SevenNet-l3i5+D3(BJ) (machine-learned potential) run on Sn2TiO4 (tin titanium oxide) (P42/mbc), Ge(Ti) center, 1 in 4 finished: substitutional energy = 4.1 eV
AM05 run on orthorhombic silver aluminium oxide, Ru(Ag) center, 1 in 8 (remark: doubtful: it includes the strain energy of another functional's geometry) finished: substitutional energy = 3.4 eV
r2SCAN run on Mg6GaSn intermetallic (P4/mmm), As(Sn) center, 1 in 8 finished: substitutional energy = -0.3 eV
WC run on FeCo5Ga6 intermetallic (C2/m), Cd(Ga) center (next to 6 Co and 2 Fe), 1 in 12 (remark: doubtful: it includes the strain energy of another functional's geometry) finished: substitutional energy = 1.5 eV
PBEsol run on CaCuPtGe2 (calcium copper platinum germanide) (I-4m2), Hf(Ca) center, 1 in 5 finished: substitutional energy = 1.1 eV
revTPSS run on B4PAsSb2 (Pmm2), Se(As) center, 1 in 8 (remark: doubtful: it includes the strain energy of another functional's geometry) finished: substitutional energy = 1.2 eV
MACE-MPA-0 (machine-learned potential) run on TiAu2 intermetallic (I4/mmm), Hf(Ti) center, 1 in 9 finished: substitutional energy = -0.4 eV
HSE06 run on CdHgZnS3 (cadmium mercury zinc sulfide) (P21), In(Hg) center, 1 in 6 (remark: doubtful: it includes the strain energy of another functional's geometry) finished: substitutional energy = 0.2 eV
HSE06 run on LaNi6Ge4 (lanthanum nickel germanide) (P-6m2), In(Ge) center (9-fold site), 1 in 12 (remark: doubtful: it includes the strain energy of another functional's geometry) finished: substitutional energy = 1.0 eV
PET-OMat-S (machine-learned potential) run on VPt4SSe9 (P3m1), Te(Se) center (site 8 of 9), 1 in 27 (remark: doubtful: it includes the strain energy of another functional's geometry) finished: substitutional energy = 0.1 eV
r2SCAN+rVV10 run on Sn5Ge3O8 (Pmm2), Sb substituting for Sn (site 4 of 5), 1 in 10 (remark: doubtful: two programs disagree under rev-vdW-DF2) finished: substitutional energy = 1.4 eV
SCAN+rVV10 run on BaMgBiF (barium magnesium bismuth fluoride) (P4/nmm), Fe(Mg) center, 1 in 8 (remark: doubtful: it includes the strain energy of another functional's geometry) finished: substitutional energy = 1.8 eV
r2SCAN+D4 run on Sr2ZnO3 (strontium zinc oxide) (Immm), S(O) center (next to 1 Zn), 1 in 15 finished: substitutional energy = 2.2 eV
r2SCAN run on Sc2RhPd (P4/mmm), Ni substituting for Pd, 1 in 8 finished: substitutional energy = 1.0 eV
PET-MAD-S 1.6 (machine-learned potential) run on BaLaAu2Zn2 intermetallic (P-3m1), Al(Zn) center, 1 in 8 finished: substitutional energy = -0.2 eV
PBEsol run on Cd2Hg3Zn3S8 (cadmium mercury zinc sulfide) (P-4), Bi(Zn) center (site 1 of 2), 1 in 6 finished: substitutional energy = 2.5 eV
LDA run on RhBiSe (rhodium bismuth selenide) (P213), Pt(Rh) center, 1 in 8 (remark: doubtful: it includes the strain energy of another functional's geometry) finished: substitutional energy = 0.2 eV
HSE06 run on Si8C7Ge (F-43m), N(C) center (site 2 of 2), 1 in 28 (remark: doubtful: it includes the strain energy of another functional's geometry) finished: substitutional energy = -0.4 eV
optB88-vdW run on AuPSe4 (P-1), Bi(Se) center (site 3 of 4), 1 in 24 (remark: doubtful: it includes the strain energy of another functional's geometry) finished: substitutional energy = 0.3 eV
r2SCAN+SOC run on Y2BiO2 (yttrium bismuth oxide) (I4/mmm), Hf(Bi) center, 1 in 5 (remark: doubtful: it includes the strain energy of another functional's geometry) finished: substitutional energy = 2.9 eV
rVV10 run on dizirconium silicide (I4/mcm), Ti(Zr) center, 1 in 16 (remark: doubtful: it includes the strain energy of another functional's geometry) finished: substitutional energy = 0.4 eV
r2SCAN+rVV10 run on ordered WS1.75Te0.25 (Pm), I(S) center (site 6 of 7), 1 in 28 finished: substitutional energy = 2.6 eV
HSE06 run on Be2CuGaS4 (I-42m), Sn substituting for Ga, 1 in 4 (remark: doubtful: it includes the strain energy of another functional's geometry) finished: substitutional energy = 2.8 eV
HSE06 run on Ba2Nb5O9 (P4/mmm), Sc substituting for Ba, 1 in 4 (remark: doubtful: it includes the strain energy of another functional's geometry) finished: substitutional energy = 2.3 eV